DFT results

AlCo4W (No. 164), (10-10) slab, 4.0 Å slab by MACE-MPA-0 (machine-learned potential) -> surface energy 2.27 J/m²